Computed values

Ni2Co3RuSi4 (#10) by DFT-r2SCAN → mean Co–neighbor distance (10 nearest neighbors) 2.407 Å, mean Ru–neighbor distance (10 nearest neighbors) 2.475 Å
In3NP2 (#119), S substitutional on P (SP), 1 out of 10 by DFT-HSE06 → substitutional energy -0.39 eV
Ba2N2At (#15), (0 1 0)-oriented surface, film thickness 8.8 Å by HISS (remark: doubtful: it includes the strain energy of another functional's geometry) → surface formation energy 0.29 J m⁻²
ScCoGe, (10-10) film, about 11 Å thick (on the ordered crystal's own axes), with Y for the outermost Sc by DFT-HSE06 → calculated band-gap energy 0.00 eV
InGaAl2N4 (#156), C substitutional on N (CN) (site 7 of 8), 1 out of 24 by mTASK (remark: doubtful) → net μ_spin per cell 1 Bohr magnetons, maximum local spin moment 0.340 Bohr magnetons
KHg4BiAs2 (#99) by DFT-r2SCAN (remark: doubtful: the cell and its end members may not have kept one structure) → ΔH_mix relative to KHg4Bi3 (P4/mmm) and KHg4As3 (P4/mmm) 24.55 meV atom⁻¹
Mg2Zn3Te5 (#119), neutral Zn vacancy (VZn) (site 1 of 2), supercell size: 30 atoms, reference: pure elements by DFT-r2SCAN → energy of formation 3.07 eV
Cd5ZnS4Se2 (#8), neutral Cd vacancy (VCd) (site 4 of 5), supercell size: 24 atoms, reference: pure elements by DFT-r2SCAN → energy of formation 4.26 eV
Ba2PbF6 (#71) by DFT-PBEsol → θD from the mean sound velocity 257.4 K
Ga6As5Sb (Pmm2), neutral Sb-on-As antisite (site 2 of 3), 24-atom cell, from the pure elements by DFT-r2SCAN → energy of formation 0.68 eV
HMnCl3 (#2), neutral Cl vacancy (VCl) (site 1 of 3), supercell size: 30 atoms, reference: pure elements by r2SCAN+rVV10 (remark: not the ground state) → energy of formation 2.68 eV
A15 Nb3Pt (Pm-3n), Cr substituting for Pt, 1 in 8 by MS-B86bl → DOS within ~0.4 eV of EF 0.958 states/eV per atom
Ba3In2O5Se (P4/mmm) by rev-vdW-DF2 → calculated max. energy gap near EF 0.334 eV, calculated HOMO-LUMO gap 0.334 eV
Ru2AgCu3 (#38), (1 1 0)-oriented surface, film thickness 4.4 Å by DFT-PBEsol → work function Φ 4.92 eV
CsF2 (#139) by DFT (LDA) → DOS within ~0.2 eV of EF 0.584 states/eV per atom, mean carrier speed at the Fermi energy 3.998 10⁵ m/s
Cr2SbTe6 (#162) by DFT-r2SCAN (remark: not the ground state) → V/N 28.7 Å3/atom